reaction Ru(C6H6)(chd)* → Ru(chd)* + C6H6* on Ru(0001) precovered with 10.1 H per nm², 1.59 nm² cell, chd: 1,3-cyclohexadiene | rev-vdW-DF2 (remark: this method missed its lab check on clean surfaces' barriers; the search may have missed a lower arrangement of the layer; the path may rise further; only an estimate, as no saddle converged) | transition-state energy relative to the adsorbed reactant: 0.78 eV
the reaction CCCHO* → HCO* + C2* on Mo(111) | RPBE//rev-vdW-DF2 | transition-state energy relative to the adsorbed reactant: 0.34 eV
decomposition of surface-bound NHNH to surface-bound NHN and hydrogen adatom on Rh(211) | RPBE//rev-vdW-DF2 | transition-state energy relative to the adsorbed reactant: 1.04 eV | apparent activation energy relative to the gas-phase reactant: -0.48 eV
*Co(CH2CHCH2)(CO) → *Co(CO) + *CH2CHCH2 on the Si-terminated (111) facet of CoSi2 | rev-vdW-DF2 (remark: this method missed its lab check) | transition-state energy relative to the adsorbed reactant: 0.63 eV
reaction Al(EtCp)Cl2* → Al(EtCp)Cl* + Cl* on Al/Co-terminated CoAl(110) | RPBE//rev-vdW-DF2 | transition-state energy relative to the adsorbed reactant: 0.11 eV | apparent activation energy relative to the gas-phase reactant: -1.00 eV
reaction Ni(tmeda)* → Ni(CH3N(CH3)CH2CHN(CH3)CH3)* + H* on Al/Ni-terminated NiAl(110), tmeda: tetramethylethylenediamine | r2SCAN+rVV10//rev-vdW-DF2 (remark: the same calculation in rev-vdW-DF2 missed its lab check; the barrier may be too low, as DFT didn't follow the whole path) | transition-state energy relative to the adsorbed reactant: 1.19 eV
Ir(111): BH2OC(CH3)(CHC(CH3)(O))* -> BHOC(CH3)(CHC(CH3)(O))* + H* | optB88-vdW//rev-vdW-DF2 (remark: the same calculation in rev-vdW-DF2 missed its lab check; the barrier may be far too high, as the path may not begin at the reactant's lowest pose; an earlier saddle may be higher) | transition-state energy relative to the adsorbed reactant: 0.29 eV | apparent activation energy relative to the gas-phase reactant: -1.60 eV
decomposition of SiI2N(CH3)2* into N(CH3)2* + SiI2* on the Si-terminated (021) facet of TiSi2 in the C49 structure (cell axes a < c < b) | rev-vdW-DF2 (remark: this method missed its lab check; the saddle has no imaginary mode on a rigid slab; further bonds break past the saddle) | transition-state energy relative to the adsorbed reactant: 0.40 eV
decomposition of CH3CH* to CH3* + CH* on the Si-terminated (10-11) facet of hexagonal-phase MoSi2 | r2SCAN+rVV10//rev-vdW-DF2 (remark: the same calculation in rev-vdW-DF2 missed its lab check) | transition-state energy relative to the adsorbed reactant: 1.91 eV
C2H2_ad → 2 CH_ad on Co/Si-terminated CoSi(100) | optB88-vdW//rev-vdW-DF2 (remark: the same calculation in rev-vdW-DF2 missed its lab check) | transition-state energy relative to the adsorbed reactant: 1.35 eV | apparent activation energy relative to the gas-phase reactant: -0.58 eV
AlH3F* → AlH3* + F* on the Al-terminated Al3Ti(110) surface | rev-vdW-DF2 (remark: this method missed its lab check) | transition-state energy relative to the adsorbed reactant: 0.42 eV
*AlH(CH3)2F → *AlH(CH3)F + *CH3 on the Al-terminated (110) facet of Al3Ta | optB88-vdW//rev-vdW-DF2 (remark: the same calculation in rev-vdW-DF2 missed its lab check) | transition-state energy relative to the adsorbed reactant: 0.97 eV
CH3N(CH3)CH2C(CH3)O* → CH3N(CH3)CH2C(CH2)O* + H* step on the Ni-terminated δ-Ni2Si(100) slab (axes b < a < c) | r2SCAN+rVV10//rev-vdW-DF2 (remark: the same calculation in rev-vdW-DF2 missed its lab check) | transition-state energy relative to the adsorbed reactant: 0.36 eV | apparent activation energy relative to the gas-phase reactant: -1.99 eV